Task: estimate the r2SCAN+rVV10 result for InAg$_{2}$Te$_{3}$ in Cc.
Answer: occupied Te 5s band centre relative to E$_{F}$ -11.06 eV, 5p orbital population per Te atom (occupied states) 4.5 and occupied Te 5p band centre relative to E$_{F}$ -2.42 eV

Q: What does r2SCAN+rVV10 give for Ag$_{4}$Sb$_{3}$Se$_{8}$ in R$\bar{3}$m?
A: The occupied Se 4p band centre relative to E$_{F}$ is -2.98 eV.

Q: What does r2SCAN+rVV10 give for Sn$_{3}$SeS$_{3}$ in P2$_{1}$/m?
A: The occupied S 3p band centre relative to E$_{F}$ is -3.45 eV.

Task: estimate the r2SCAN+rVV10 result for InTeS$_{2}$ in R$\bar{3}$m.
Answer: occupied Te 5p band centre relative to E$_{F}$ -2.73 eV, 3p orbital population per S atom (occupied states) 4.6 and occupied S 3p band centre relative to E$_{F}$ -3.84 eV

Task: estimate the r2SCAN+rVV10 result for InSb3 in P4/nmm.
Answer: occupied Sb 5p band centre relative to E$_{F}$ -2.93 eV

Task: estimate the r2SCAN+rVV10 result for U$_{2}$LiK$_{3}$Se$_{6}$ in C2/m.
Answer: occupied Se 4p band centre relative to E$_{F}$ -2.68 eV

Task: estimate the r²SCAN result for Y$_{3}$AsS$_{2}$ in Immm.
Answer: occupied S 3p band centre relative to E$_{F}$ -5.44 eV

Task: estimate the r2SCAN+rVV10 result for Bi$_{4}$GaBa$_{2}$ in I4/mmm.
Answer: occupied Bi 6s band centre relative to E$_{F}$ -10.51 eV, 6p orbital population per Bi atom (occupied states) 3.6 and occupied Bi 6p band centre relative to E$_{F}$ -2.04 eV

Task: estimate the r²SCAN result for NpCuSrSe$_{4}$ in P2$_{1}$/m.
Answer: occupied Se 4p band centre relative to E$_{F}$ -2.69 eV

Task: estimate the r2SCAN+rVV10 result for BaInBi4 in F-43m.
Answer: occupied Bi 6s band centre relative to E$_{F}$ -10.87 eV, 6p orbital population per Bi atom (occupied states) 3.3 and occupied Bi 6p band centre relative to E$_{F}$ -2.72 eV

Q: What does r2SCAN+rVV10 give for Bi$_{3}$La$_{8}$As$_{3}$ in C2?
A: The occupied Bi 6p band centre relative to E$_{F}$ is -2.43 eV, the 4s orbital population per As atom (occupied states) is 1.5, the occupied As 4s band centre relative to E$_{F}$ is -10.57 eV, the 4p orbital population per As atom (occupied states) is 3.7 and the occupied As 4p band centre relative to E$_{F}$ is -2.72 eV.

Task: estimate the r²SCAN result for Y$_{6}$As$_{3}$TeS$_{2}$ in C2/m.
Answer: occupied Te 5s band centre relative to E$_{F}$ -12.87 eV, 5p orbital population per Te atom (occupied states) 4.5, occupied Te 5p band centre relative to E$_{F}$ -4.45 eV, 3p orbital population per S atom (occupied states) 4.8 and occupied S 3p band centre relative to E$_{F}$ -5.16 eV

Task: estimate the r2SCAN+rVV10 result for BiIn$_{2}$Sb in P$\bar{4}$m2.
Answer: occupied Bi 6p band centre relative to E$_{F}$ -2.42 eV, 5s orbital population per Sb atom (occupied states) 1.5, occupied Sb 5s band centre relative to E$_{F}$ -9.48 eV, 5p orbital population per Sb atom (occupied states) 3.5 and occupied Sb 5p band centre relative to E$_{F}$ -2.71 eV

Task: estimate the r²SCAN result for Y$_{4}$GeAs$_{2}$Se in P2/m.
Answer: occupied As 4s band centre relative to E$_{F}$ -10.65 eV, 4p orbital population per As atom (occupied states) 4.0, occupied As 4p band centre relative to E$_{F}$ -2.54 eV, 4p orbital population per Se atom (occupied states) 4.7 and occupied Se 4p band centre relative to E$_{F}$ -4.19 eV

Q: What does r2SCAN+rVV10 give for Bi$_{2}$SnGa$_{2}$ in P4/mbm?
A: The occupied Sn 5p band centre relative to E$_{F}$ is -2.54 eV, the 6s orbital population per Bi atom (occupied states) is 1.8, the occupied Bi 6s band centre relative to E$_{F}$ is -10.74 eV, the 6p orbital population per Bi atom (occupied states) is 3.0 and the occupied Bi 6p band centre relative to E$_{F}$ is -3.14 eV.

Task: estimate the r²SCAN result for TiHf$_{3}$As$_{4}$ in P3m1.
Answer: occupied As 4p band centre relative to E$_{F}$ -4.10 eV